* Ta4 cluster on Ti(0001), adsorbed without reacting with the surface: PBEsol (remark: the same calculation in r2SCAN+rVV10 missed its lab check; the program warned about an electronic state; the slab's magnetism may be an artefact) energy of the heaped or upright form less the flat-lying form 1.85 eV
* antipolar orthorhombic (Pbca) Hf0.5Zr0.5O2, clamped to the polar phase's (111) plane at +2% biaxial strain, in its own lowest orientation, one quasi-random Hf16Zr16O64 cell: r²SCAN+rVV10 (remark: not checked against measurements) shortest axis of the pseudocubic unit cell 5.067 angstrom, pseudocubic lattice parameter bpc, with apc ≤ bpc ≤ cpc 5.103 angstrom, longest pseudocubic lattice parameter 5.285 angstrom
* the gas-phase dissociative electron attachment e⁻ + IrCl2(NH2) → IrCl2 + NH2⁻: B2GP-PLYP-D3(BJ)//ωB97X-D3(BJ) (remark: not checked against measurements) reaction threshold energy from thermochemistry at 0 K 2.21 eV
* amorphous SiO2 with 4.1 OH per nm², surface O atom (bonded to Si, and to Si of the adsorbate; 0.4 Å below the adsorbate-free surface's top heavy atom) beside the adsorbed product of the step O-H* + Si(nPr)Cl3 → O-SiCl3* + C3H8, coverage 0.69 per nm²: PBEsol ΔSCF on r²SCAN+rVV10 geometries (remark: its lab check passed, but had no case like this; one small patch, and a learned potential made the glass; the surface is metastable, as it has a lower form; the product may have lower forms) O 1s XPS binding energy referred to the vacuum level of the surface before adsorption and calibrated to a single measured peak 538.51 eV, O 1s BE shift from the substrate signal 0.35 eV
* amorphous form of InGaZnO4, In atom (with a share of the trapped electrons; neighbours O at 2.06, 2.14 and 2.25 Å; nearest metal Ga at 2.68 Å; 2.27 Å from the defect) at an O vacancy (charge 0; the missing O was bonded to 1 In, 1 Ga and 2 Zn; nearest metals Ga at 1.8 Å, In at 2.3 Å, Zn at 2.5 Å, Zn at 2.5 Å and Zn at 3.2 Å): r²SCAN ΔSCF (remark: not checked against measurements; a learned potential made the glass) In 3d chemical shift in binding energy, referenced to the average of all In sites in the defect-free film 0.08 eV
* the reaction SiCl2N(CH3)2* → SiClN(CH3)2* + Cl* on Si-terminated TaSi2(10-12): optB88-vdW//rev-vdW-DF2 (remark: the same calculation in rev-vdW-DF2 missed its lab check; the barrier may be far too high, as the path may not begin at the reactant's lowest pose) activation energy (Ea) relative to the adsorbed reactant state 0.71 eV
* surface site with coordination number 5 on α-AlF3(01-12), ligand transfer F* + GaCl3 → Cl* + GaFCl2, which hands Cl to a top Al atom (originally bonded to 5 F), 1.92 nm² slab cell: r²SCAN+rVV10 (remark: this method missed its lab check on barriers; no saddle was found; the ligand ends on another atom) activation barrier relative to the adsorbed state 2.62 eV
* loss of I⁻ from GaBrI on gas-phase electron attachment to leave neutral GaBr: PBE0-D3(BJ)//ωB97X-D3(BJ) (remark: not checked against measurements) reaction threshold energy from thermochemistry at 0 K -1.88 eV
* gas-phase dissociation GaMe(OAc) → GaMe + OAc: CCSD(T)//ωB97X-D3(BJ) (remark: not checked against measurements) 0 K bond dissociation energy 3.15 eV
* clean (0001) face of Al2O3 in the alpha phase, C atom (in C2H3O2; bonded to 3 H and C) of reacted acetic acid (split into C2H3O2 (on Al) and H (on O)), θ = 0.73 nm⁻²: r²SCAN+rVV10 (remark: other products may be lower) C-H bond distance 1.09 angstrom, C–C bond length 1.50 angstrom, vertical position with respect to the top non-H surface atom prior to adsorption 4.4 angstrom
* gas-phase electron-impact dissociative ionization e + IrF(CO) → Ir(CO)⁺ + F + 2e: CCSD(T)//ωB97X-D3(BJ) (remark: not checked against measurements) reaction threshold energy from thermochemistry at 0 K 12.76 eV
* reaction Al(CH3CH(CH2)CH3)2(CH2CHCH2)* → Al(CH3CH(CH2)CH3)2* + CH2CHCH2* on Al/Ni-terminated NiAl(110): RPBE//rev-vdW-DF2 (remark: this method puts whole depositions too far uphill) energy of reaction with all species adsorbed separately -0.37 eV
* wurtzite Al0.75Sc0.25N carrying Ca on the cation sublattice at 2.08% site occupancy and O on the anion sublattice at 2.08% site occupancy, zero stress, one Al35Sc12CaN47O special quasirandom structure (SQS): LDA basal-plane static dielectric constant at fixed strain 9.48, εzz (static, z ∥ c) at constant strain 12.87
* H-covered Si0.5Ge0.5(001)-2×1, strained to the lattice of Si (−2.0%), reaction BH3(g) + H* → BH2* + H2(g) (exchange with a surface group; the two bonds swap partners) at a surface Si atom, 2.36 nm² cell: HSE06-D3(BJ)//r²SCAN+rVV10 (remark: not checked against measurements; one random arrangement of the alloy) adsorption energy before reaction, E(adsorbed) − E(separated) -0.89 eV
* WAl5(10-11) slab [P6_322], outer planes as cut: W/Al/W/Al at depths of 0.0/0.3/0.6/0.9 Å: RPBE//rev-vdW-DF2 (remark: not checked against measurements) work function φ 3.8 eV
* S in place of one Al atom 2.7 Å below the Al-terminated γ-TiAl(110) surface, indices of the four-atom cell: BEEF-vdW on rescaled rev-vdW-DF2 geometries (remark: the same calculation in rev-vdW-DF2 missed its lab check on pure metals) reaction energy for substituting S for Al, consuming H2S(g) and releasing H2(g) and Al(s) 0.63 eV, energy of the impurity at this site relative to the same kind of site 5.5 Å deep (negative means more stable here) 0.10 eV